First-principles data

At the DFT (r2SCAN) level, tetragonal CuMg2GaSe4 [I-42m] shows a formation energy of -0.99 eV per atom.
According to DFT (r2SCAN), MoC [P213] has a formation energy of 0.70 eV per atom. Measurements on MoC (phase not stated) find a formation enthalpy of -2 kcal/mol (298 K).